{"formula": "rock-salt hafnium nitride", "xc": "RPBE", "density of states within about 0.2 eV of the Fermi level [states/eV per atom]": 0.318, "mean Fermi velocity [10⁵ m/s]": 10.46}
{"formula": "ordered Ta0.25Nb0.75", "sg": "Fm-3m", "case": "(001) plane strained biaxially by +1%", "xc": "PW91", "density of states within about 0.2 eV of the Fermi level [states/eV per atom]": 1.474, "mean Fermi velocity [10⁵ m/s]": 5.252}
{"formula": "VFeN2", "sg": "P-4m2", "case": "-3% uniaxial strain along [100]", "xc": "PBEsol", "density of states within about 0.2 eV of the Fermi level [states/eV per atom]": 0.799, "mean Fermi velocity [10⁵ m/s]": 2.245, "spin polarisation near the Fermi level [%]": -2.62, "largest spin moment on one atom [μB]": 0.231, "energy relative to the unstrained cell [meV/atom]": 4.940, "uniaxial stress, positive in tension [GPa]": -5.038}
{"formula": "AlCu", "sg": "Pm-3m", "xc": "PBEsol", "density of states within about 0.2 eV of the Fermi level [states/eV per atom]": 0.317, "mean Fermi velocity [10⁵ m/s]": 8.936}
{"formula": "CePd2Ga2", "sg": "P4/nmm", "xc": "r2SCAN", "remark": "doubtful: the average over energy may be far from the value at the Fermi level itself, and can even change the other way", "density of states within about 0.2 eV of the Fermi level [states/eV per atom]": 1.664}
{"formula": "Pt4GeSi3", "sg": "Pm", "case": "+1% biaxial strain in the (001) plane", "xc": "PBE", "density of states within about 0.2 eV of the Fermi level [states/eV per atom]": 0.251, "energy relative to the unstrained cell [meV/atom]": 2.281, "mean in-plane stress, positive in tension [GPa]": 2.309}
{"formula": "PbSnO2Se", "sg": "I4mm", "case": "at p = 3 GPa", "xc": "PBEsol", "density of states within about 0.2 eV of the Fermi level [states/eV per atom]": 0.367}
{"formula": "PbSi3", "sg": "C2/m", "case": "lattice fixed to that of SnSi3", "xc": "SCAN", "remark": "doubtful", "density of states within about 0.2 eV of the Fermi level [states/eV per atom]": 0.029}
{"formula": "MgAl3", "sg": "Cmmm", "case": "(001) plane strained biaxially by -1.5%", "xc": "PBEsol", "density of states within about 0.2 eV of the Fermi level [states/eV per atom]": 0.378, "mean in-plane stress, positive in tension [GPa]": -2.034}
{"formula": "TaMoC2", "sg": "P4/mmm", "case": "lattice fixed to that of ZrTaC2", "xc": "PBEsol", "density of states within about 0.2 eV of the Fermi level [states/eV per atom]": 0.522, "mean Fermi velocity [10⁵ m/s]": 6.236, "shear modulus (Hill average) [GPa]": 156.3, "Young's modulus (Hill average) [GPa]": 378.0, "elastic constant C11 [GPa]": 413.1, "elastic constant C12 [GPa]": 133.3}
{"formula": "Ru9Pt", "sg": "P-6m2", "case": "(10-10) plane strained biaxially by -1.5%", "xc": "PBEsol", "density of states within about 0.2 eV of the Fermi level [states/eV per atom]": 0.829, "energy relative to the unstrained cell [meV/atom]": 13.37, "mean in-plane stress, positive in tension [GPa]": -10.88}
{"formula": "CaRh2", "sg": "Fd-3m", "case": "at p = 5 GPa", "xc": "PBE", "density of states within about 0.2 eV of the Fermi level [states/eV per atom]": 1.044}
{"formula": "Li2CdSn", "sg": "Fm-3m", "xc": "r2SCAN", "density of states within about 0.2 eV of the Fermi level [states/eV per atom]": 0.326, "mean Fermi velocity [10⁵ m/s]": 9.396}
{"formula": "La2Au2SnAs", "sg": "P-6m2", "xc": "PBE", "density of states within about 0.2 eV of the Fermi level [states/eV per atom]": 0.787}
{"formula": "Ti3VSi2Ge2", "sg": "Pmmm", "case": "(001) plane strained biaxially by +1.6%", "xc": "r2SCAN", "remark": "doubtful: the average over energy may be far from the value at the Fermi level itself, and can even change the other way", "density of states within about 0.2 eV of the Fermi level [states/eV per atom]": 0.581}
{"formula": "In2BSb3", "sg": "Imm2", "case": "uniaxial strain ε = -1.2% along [001]", "xc": "PBEsol", "density of states within about 0.2 eV of the Fermi level [states/eV per atom]": 0.083, "energy relative to the unstrained cell [meV/atom]": 0.751, "uniaxial stress, positive in tension [GPa]": -0.699}
{"formula": "Ag3Au3Sn2", "sg": "Pm", "xc": "PBEsol", "density of states within about 0.2 eV of the Fermi level [states/eV per atom]": 0.275}
{"formula": "L12 MnNi3", "sg": "Pm-3m", "xc": "PBEsol", "density of states within about 0.2 eV of the Fermi level [states/eV per atom]": 1.025, "mean Fermi velocity [10⁵ m/s]": 2.383, "spin polarisation near the Fermi level [%]": -0.29, "largest spin moment on one atom [μB]": 3.138, "measured": "ordered moment 3.18 μB (powder, for Mn, ordered, W = 0.905, neutron diffraction)"}
{"formula": "niobium", "xc": "WC", "density of states within about 0.2 eV of the Fermi level [states/eV per atom]": 1.480, "mean Fermi velocity [10⁵ m/s]": 5.764}
{"formula": "YNi2Si2", "sg": "I4/mmm", "xc": "PBEsol", "density of states within about 0.2 eV of the Fermi level [states/eV per atom]": 0.612}
{"formula": "Ag5CuSn2", "sg": "Pm", "case": "uniaxial strain ε = +1% along [100]", "xc": "PBEsol", "density of states within about 0.2 eV of the Fermi level [states/eV per atom]": 0.272, "energy relative to the unstrained cell [meV/atom]": 0.466, "uniaxial stress, positive in tension [GPa]": 0.822}
{"formula": "Ru2B3", "sg": "P63/mmc", "case": "-1% biaxial strain in the (10-10) plane", "xc": "r2SCAN", "density of states within about 0.2 eV of the Fermi level [states/eV per atom]": 0.187, "energy relative to the unstrained cell [meV/atom]": 4.012, "mean in-plane stress, positive in tension [GPa]": -6.976}
{"formula": "δ′-niobium nitride", "xc": "r2SCAN", "density of states within about 0.2 eV of the Fermi level [states/eV per atom]": 0.296, "energy relative to the I41md structure [meV/atom]": 169.7}
{"formula": "GaAl4As4Bi", "sg": "R3m", "xc": "PBEsol", "density of states within about 0.2 eV of the Fermi level [states/eV per atom]": 0.063}